compound  case  theory  remark  reaction threshold energy from thermochemistry at 0 K [eV]
gas-phase dissociative electron attachment e⁻ + GeH2Me2 → GeH2Me + CH3⁻  -  PBE0-D3(BJ)//ωB97X-D3(BJ)  not checked against measurements  3.35
gas-phase dissociative electron attachment e⁻ + imidazole → C3H3N2⁻ (SMILES C1=CN=C[N]1) + H  -  ωB97M-V//ωB97X-D3(BJ)  not checked against measurements  1.54
loss of Cl⁻ from SiHClBr on gas-phase electron attachment to leave neutral SiHBr  -  B2GP-PLYP-D3(BJ)//ωB97X-D3(BJ)  not checked against measurements  -0.16
gas-phase ion-pair process e⁻ + SiH₂(SH) → SiH₂⁺ + SH⁻ + e⁻  -  CCSD(T)//ωB97X-D3(BJ)  not checked against measurements  9.65
gas-phase DEA reaction ZrCl(OH)₃ + e⁻ → Zr(OH)₃⁻ + Cl  -  ωB97M-V//ωB97X-D3(BJ)  not checked against measurements  4.93
gas-phase DEA process e⁻ + Mo(PF₃) → Mo + PF₃⁻  -  B2GP-PLYP-D3(BJ)//ωB97X-D3(BJ)  not checked against measurements; a ground state's spin is unsure  0.61
gas-phase electron-impact dissociative ionization BeCl₂ + e⁻ → Cl⁺ + BeCl + 2e⁻  -  PBE0-D3(BJ)//ωB97X-D3(BJ)  not checked against measurements  18.40
gas-phase dissociative ionization e⁻ + ReO(OMe) → Re(OMe)⁺ + O + 2 e⁻  -  PBE0-D3(BJ)//ωB97X-D3(BJ)  not checked against measurements  14.05
the gas-phase dissociative electron attachment e⁻ + AlCl(SH) → AlCl + SH⁻  -  CCSD(T)//ωB97X-D3(BJ)  not checked against measurements  -0.27
the gas-phase dissociative electron attachment e⁻ + iPr-amd → (CH3)2CHNCNCH(CH3)2⁻ + CH3  parent molecule: the neutral radical of the N,N'-diisopropylacetamidinato ligand  B2GP-PLYP-D3(BJ)//ωB97X-D3(BJ)  not checked against measurements  1.31
the gas-phase dissociative ionization e⁻ + GeMe3(vinyl) → GeMe2(vinyl)⁺ + CH3 + 2 e⁻  -  CCSD(T)//ωB97X-D3(BJ)  not checked against measurements  9.68
gas-phase dissociative electron attachment e⁻ + Mo(MeCp) → Mo⁻ + MeCp  -  r2SCAN-D4//ωB97X-D3(BJ)  not checked against measurements  1.65
gas-phase electron-impact dissociative ionization CFCl₂Br + e⁻ → Cl⁺ + CFClBr + 2e⁻  -  B2GP-PLYP-D3(BJ)//ωB97X-D3(BJ)  this method's mean absolute error is over its lab check's limit  15.97
gas-phase dissociative ionization e⁻ + Hdmpd → CH3CCHC(CH2)CH3⁺ (rearranged) + CH3 + 2 e⁻  parent molecule: 2,4-dimethyl-1,3-pentadiene  r2SCAN-D4//ωB97X-D3(BJ)  -  9.72
gas-phase dissociative ionization e⁻ + iPr-amd → CH3CNCH(CH3)2⁺ + NiPr + 2 e⁻  parent molecule: the neutral radical of the N,N'-diisopropylacetamidinato ligand  B2GP-PLYP-D3(BJ)//ωB97X-D3(BJ)  not checked against measurements  8.64
gas-phase dissociative ionization e⁻ + IrCp(py) → Ir(py) + Cp⁺ + 2 e⁻  py: pyridine  PBE0-D3(BJ)//ωB97X-D3(BJ)  not checked against measurements  13.32
gas-phase electron-impact dissociative ionization TiCl₂(NH₃) + e⁻ → Cl⁺ + TiCl(NH₃) + 2e⁻  -  PBE0-D3(BJ)//ωB97X-D3(BJ)  not checked against measurements; a ground state's spin is unsure  18.08
dissociative electron ionisation of isolated Bi(SH)₂ (products: Bi(SH), SH⁺, 2 e⁻)  -  r2SCAN-D4//ωB97X-D3(BJ)  not checked against measurements  12.36
the gas-phase ion-pair formation e⁻ + Ni(OH)(acac) → Ni(OH)⁺ + acac⁻ + e⁻  acac: acetylacetonato  B2GP-PLYP-D3(BJ)//ωB97X-D3(BJ)  not checked against measurements  9.95
gas-phase DEA reaction LuH₃ + e⁻ → LuH₂⁻ + H  -  CCSD(T)//ωB97X-D3(BJ)  not checked against measurements  1.94
electron-induced dipolar dissociation of gaseous RhCl₂ into Cl⁻ and RhCl⁺  -  CCSD(T)//ωB97X-D3(BJ)  not checked against measurements  8.61
gas-phase electron-impact dissociative ionization CH₃Br + e⁻ → Br⁺ + CH₃ + 2e⁻  -  CCSD(T)//ωB97X-D3(BJ)  -  14.57
gas-phase electron-impact dissociative ionization GeCl₃I + e⁻ → Cl⁺ + GeCl₂I + 2e⁻  -  PBE0-D3(BJ)//ωB97X-D3(BJ)  not checked against measurements  16.57
the gas-phase dissociative ionization e⁻ + InCl3(thf) → InCl3⁺ + THF + 2 e⁻  thf: tetrahydrofuran  PBE0-D3(BJ)//ωB97X-D3(BJ)  not checked against measurements  11.93